Calculated properties

Compound, System, Method, Remark, O 1s BE shift (initial state only) vs. mean O BE of the defect-free film [eV], Initial-state O 1s core-level shift (CLS) from the same atom's binding energy in the pristine structure [eV]
a-InGaZnO4 model prepared by cooling at 3 K/ps, "O atom (bonded to 1 In, 1 Ga and 2 Zn; 3.10 Å from the defect) at an O vacancy holding one H (charge -1; as H on metal; the missing O was bonded to 2 In, 1 Ga and 1 Zn; nearest metals Zn at 1.7 Å, Ga at 1.7 Å, In at 2.0 Å, In at 2.3 Å and Zn at 3.2 Å)", r2SCAN meta-GGA, "not checked against measurements; a learned potential made the glass; it may ionize in a larger cell; metals trap two of the electrons, and in HSE06 such forms are almost never as stable as charge +1; without the cell's charged background, about 0.2 eV higher per unit of positive charge; with the core hole its sign may differ", -0.19, -0.06